compound, system, method, remark, EB(Hf 4f7/2) − EB(substrate Hf 4f7/2) [eV], initial-state term of ΔEB(Hf 4f7/2) relative to the substrate line [eV], Hf 4f7/2 final-state shift vs. the substrate line [eV]
amorphous HfO2 surface with F at an areal density of 6.7 atoms/nm², "surface Hf atom (bonded to 4 O and 2 F, and to O of the adsorbate; 3.4 Å below the adsorbate-free surface's top heavy atom) beside reacted MoO2Cl2 (split into ClMoO2 (on Hf and O) and Cl (on Hf)), coverage 0.84 per nm²", r2SCAN ΔSCF on r2SCAN+rVV10 geometries, "its lab check passed, but had no case like this; one small patch, and a learned potential made the glass; the surface is metastable, as it has a lower form; other products may be lower; less sure for a transition metal in a compound", 0.84, 0.71, 0.13